Calculated properties

Sc4YGd3O12 [Pm, no. 6] by GGA-PBEsol => formation energy from the elements -3.6 eV atom⁻¹
AlPtCoIr (110) surface [P4mm, no. 99], film 3.9 angstroms in thickness by r²SCAN => density of states N(E) averaged over approximately EF ± 0.2 eV 0.655 states/eV per atom, maximum local spin moment 2.155 μ_B
zinc-blende AlP, Br incorporated on the P sublattice, 6.25% Br-doped by GGA-PBEsol => calculated largest gap near EF 1.025 eV, calculated gap between the highest occupied and lowest unoccupied levels 0.000 eV; vs measured: undoped AlP (F-43m): band gap = 2.45 eV (300 K)
Ta3NbIr5 [Imm2] by MACE-MPA-0 (machine-learned potential) => polycrystalline shear modulus in the Voigt-Reuss-Hill approximation 103.0 GPa, polycrystalline Young's modulus (Hill) 273.4 GPa, maximum zone-centre vibrational frequency of the computational cell 172.7 cm⁻¹, ΔE_mix vs. I4/mmm Ta4Ir5 and I4/mmm Nb4Ir5 -8.514 meV per atom, νH 0.328, polycrystalline P-wave velocity 4.642 km/s
Cu4AgU [F-43m, no. 216], Zr incorporated on the U sublattice, on 1 of 4 sublattice sites by MS-B86bl (remark: not the ground state) => density of states N(E) averaged over approximately EF ± 0.4 eV 1.015 states/eV per atom, electron spin polarization in an energy window around EF 61.79 %, net spin magnetization integrated over the cell 4.718 μ_B, maximum local spin moment 1.667 μ_B
Ni3Ta2 (100) surface [P4/nmm, no. 129], film 7.8 angstroms in thickness by HSEsol (remark: doubtful: it includes the strain energy of another functional's geometry) => surface formation energy 3.4 J m⁻²
Mo4VGeSi2 [I4/mcm, no. 140] by HSE => density of states N(E) averaged over approximately EF ± 0.4 eV 0.415 states/eV per atom
AlCo5 (10-10) surface [P-62m, no. 189], film 3.7 angstroms in thickness by GGA-PBEsol => surface formation energy 2.9 J m⁻²
Li3Ba2NbN4 [C2/c], (001) surface, 19.1 Å film by GGA-PBEsol => E_vac − E_CBM 1.3 eV
PtSc6Se2 (10-10) surface [P-62m, no. 189], film 6.5 angstroms in thickness by HSE12s => density of states N(E) averaged over approximately EF ± 0.2 eV 0.913 states/eV per atom
pyroxene-type FeGeO3 (001) surface, film 7.5 angstroms in thickness by r²SCAN (remark: doubtful: the run may have ended in a false, metastable or unconverged electronic or spin state) => surface formation energy 1.3 J m⁻²
BiSnCuTe3 [P2_1/m, no. 11] by PET-OMAD-S (machine-learned potential) => bulk elastic modulus 33 GPa
A15 AuTi3 by rev-vdW-DF2 => density of states N(E) averaged over approximately EF ± 0.4 eV 1.112 states/eV per atom
PtB [I4/mmm, no. 139] by r2SCAN+D3(BJ)-ATM+SOC => calculated band gap Eg 0.0 eV
Sc4C2F (11-20) surface [R-3m, no. 166], film 8.2 angstroms in thickness by HISS (remark: doubtful: it includes the strain energy of another functional's geometry) => surface formation energy 1.8 J m⁻²
Bi2Pd5Sr (001) surface [Immm, no. 71], film 11.5 angstroms in thickness by mTASK => E_vac − EF 4.0 eV
Rh5CoW6 [P1, no. 1] by MACE-MPA-0 (machine-learned potential) => volume 15 Å^3/atom
Cu2Ga6As3PTe4 [Fmm2] by GGA-PBEsol => formation energy from the elements -0.3 eV atom⁻¹
GaAgMg2Se4 [I-42m, no. 121] by SevenNet-l3i5 (machine-learned potential) => volume 26 Å^3/atom
ordered Mg0.25Zn0.75Te, film, in (11-20) orientation,, approximately 11 Å thick, with O on the outermost Te sites by GGA-PBEsol => ionization potential 5.2 eV
ScWO4 [Cmmm] by GGA-PBEsol => formation energy from the elements -2.7 eV atom⁻¹
Cd5STe3Se [Cm, no. 8] by GGA-PBEsol (remark: doubtful: the cell and its end members may not have kept one structure) => ΔE_mix vs. C2/m Cd5STe4 and C2/m Cd5SSe4 4.450 meV per atom
Hf2MoPd [P4/mmm], Pb substituting for Mo, 1 in 8 by r2SCAN+SOC (remark: doubtful: it includes the strain energy of another functional's geometry) => substitutional energy 0.8 eV
YSeF (10-10) surface [P6_3/mmc, no. 194], film 7.0 angstroms in thickness by vdW-DF-cx (remark: doubtful: it includes the strain energy of another functional's geometry) => surface formation energy 1.0 J m⁻²